According to PBEsol, tetragonal strontium zinc gallium silicide (Sr2Zn3Ga4Si) [P-4m2, #115] has a formation energy from the elements of -0.4 eV/atom.
At the PBEsol level, monoclinic AlIn2P2As [Cm, #8] shows a formation energy from the elements of -0.3 eV/atom.
According to r²SCAN+D3(BJ), Nb3VO10 [Pm] has a formation energy from the elements of -2.8 eV/atom.
According to r2SCAN, trigonal Co2Pd5SiGe3 [P3m1, #156] (remark: doubtful: it includes the strain energy of another functional's geometry) has a formation energy from the elements of -0.2 eV/atom.
According to r2SCAN, tetragonal lithium lutetium chloride (LiLuCl4) [I4_1/a, #88] has a formation energy from the elements of -2.3 eV/atom.
At the revTPSS level, Cd2InSbO6 [R3] (remark: doubtful: it includes the strain energy of another functional's geometry) shows a formation energy from the elements of -1.4 eV/atom.
At the rSCAN level, cubic NbTaSrBaO6 [F-43m, #216] (remark: doubtful: it includes the strain energy of another functional's geometry) shows a formation energy from the elements of -3.2 eV/atom.
According to r2SCAN, monoclinic In2Ag2STe3 [C2, #5] has a formation energy from the elements of -0.4 eV/atom.
At the r2SCAN level, monoclinic Al2AgCuS3Te [Cm, #8] shows a formation energy from the elements of -0.8 eV/atom.
According to PBEsol, tetragonal Mg-Zr-Ni compound MgZrNi2 [P4_2/mmc, #131] has a formation energy from the elements of -0.3 eV/atom.
According to revTPSS, cubic manganese iron indium oxide (Mn6FeInO2) [Fm-3m, #225] (remark: doubtful: it includes the strain energy of another functional's geometry) has a formation energy from the elements of -0.2 eV/atom.
According to PBEsol, tetragonal Co-Pd-Ni compound Co2PdNi9 [P4/mmm, #123] has a formation energy from the elements of 0.0 eV/atom.
At the HSE06 level, tetragonal V-Cu compound VCu [P4/mmm, #123] (remark: doubtful: it includes the strain energy of another functional's geometry) shows a formation energy from the elements of 0.2 eV/atom.
According to PET-OMAD-S (machine-learned potential), tetragonal Hf-Ta-Ag compound HfTaAg [P4/nmm, #129] has a formation energy from the elements of -0.1 eV/atom.
At the rSCAN level, MgPdNiIn [F-43m] shows a formation energy from the elements of -0.4 eV/atom.
According to PBEsol, orthorhombic Ba-Ni compound Ba4Ni [Fdd2, #43] has a formation energy from the elements of 0.0 eV/atom.
At the PBEsol level, orthorhombic titanium cobalt nickel silicide (Ti2Co3NiSi4) [C222, #21] shows a formation energy from the elements of -0.7 eV/atom.
At the BEEF-vdW level, rhombohedral Ir-Co-Ni compound IrCo4Ni2 [R3m, #160] (remark: doubtful: it includes the strain energy of another functional's geometry) shows a formation energy from the elements of 0.1 eV/atom.
At the BEEF-vdW level, hexagonal Eu-Pd-Cu-Zn compound Eu4PdCuZn2 [P-6m2, #187] shows a formation energy from the elements of -0.3 eV/atom.
According to r2SCAN, SbAsTe3 [P1] has a formation energy from the elements of 0.0 eV/atom.
At the rVV10 level, Sn2GeZnS4 [Pm] shows a formation energy from the elements of -0.6 eV/atom.
According to PET-MAD-S 1.6+D3(BJ) (machine-learned potential), tetragonal sodium indium selenide (NaInSe2) [I-42d, #122] has a formation energy from the elements of -1.0 eV/atom.
At the optB88-vdW level, tetragonal hafnium niobium germanide (Hf2NbGe2) [P4/mbm, #127] (remark: doubtful: it includes the strain energy of another functional's geometry) shows a formation energy from the elements of -0.6 eV/atom.
At the rev-vdW-DF2 level, CdI2-type silicon disulfide shows a formation energy from the elements of -0.7 eV/atom. When SiS2 (Ibam) is measured, the formation enthalpy is -250.6 kJ/mol (298 K).